DFT results

Within GGA-PBEsol, CuAl2-type Ta$_2$Ni is found to have a formation energy from the elements of -0.3 eV/atom. Within HSE, SrCa$_2$Cd$_3$O$_6$ in C2/m, monoclinic is found to have a formation energy from the elements of -2.0 eV/atom. Nb$_2$MoAu in Fm-3m, cubic was studied in MS2, where its DOS within ~0.2 eV of E$_F$ equals 0.920 states/eV per atom and its average electron speed at the Fermi level equals 3.487 10⁵ m/s. CaIrSn in P4/nmm, tetragonal (P = 6 GPa) was studied in r²SCAN, where its wavenumber of the lowest-lying optical phonon at the Brillouin zone centre (negative if imaginary) equals 94.01 cm⁻¹. Within HISS, Co4CuAgAl2 in Cmmm (+3% biaxial strain in the (001) plane) (remark: doubtful: the run may have ended in a false, metastable or unconverged electronic or spin state) is found to have a magnetic moment of 0.9 μ_B/atom. Ga$_5$AlSb$_6$ in R3, rhombohedral was studied in r²SCAN, where its mean atomic volume equals 29 Å3/atom. Na2HgSe2 in I4/mmm was studied in LDA, where its formation energy from the elements equals -0.7 eV/atom. Within TASK, RbYSeTe in R3m, rhombohedral is found to have a conduction-band effective mass of 0.59 m₀. Within GFN1-xTB (tight binding), 15R-silicon carbide in R3m, rhombohedral (P = 15 GPa) is found to have a calculated energy band gap of 2.3 eV. Experimentally, SiC (15R, R3m) at ambient pressure has a band gap of 2.9 eV (indirect). In$_3$AlNSb$_3$ in Amm2, orthorhombic (shear strain of +4.5% between the [010] and [001] directions) was studied in r²SCAN, where its DOS within ~0.2 eV of E$_F$ equals 0.208 states/eV per atom, its strain energy equals 4.542 meV/atom and its shearing stress (τ) equals 1.176 GPa. Within r²SCAN, ScInBiO$_2$ in I4mm, tetragonal is found to have a mean atomic volume of 18 Å3/atom. AlZn3 in R-3m was studied in r²SCAN-L, where its mean atomic volume equals 15 Å3/atom. Within r²SCAN+SOC, Au$_4$SnSiS$_6$ in Cm, monoclinic is found to have a formation energy from the elements of -0.3 eV/atom. gallium antimonide-I was studied in PET-OMAD-S (machine-learned potential), where its bulk modulus equals 48 GPa. Experimentally, it has a bulk modulus of 56.1 GPa (4-coordinated). BaSrLa$_4$Zn$_2$O$_{10}$ in I422, tetragonal was studied in r²SCAN, where its mean atomic volume equals 15 Å3/atom. AlGa$_2$Ge in P4/mmm, tetragonal was studied in PET-OMat-S (machine-learned potential), where its modulus of rigidity (Hill average) equals 14.13 GPa, its VRH Young's modulus equals 39.38 GPa, its C$_{11}$ equals 76.85 GPa, its C$_{12}$ equals 61.92 GPa, its C$_{13}$ equals 49.43 GPa and its C$_{33}$ equals 79.66 GPa.